With r²SCAN, we obtain for a Ga atom (bonded to 4 O; 3.05 Å from the defect) at an O vacancy holding two H (charge 0; as two H on metals; the missing O was bonded to 1 In, 1 Ga and 1 Zn; nearest metals Zn at 2.1 Å, In at 2.1 Å, Zn at 2.7 Å, Ga at 3.0 Å and Ga at 3.1 Å) in amorphous InGaZnO4 (cooled at 3 K/ps) (remark: such values missed their lab check; a learned potential made the glass) a ⁷¹Ga quadrupole coupling constant (C_Q) of 12.5 MHz and an EFG asymmetry parameter η of 0.54.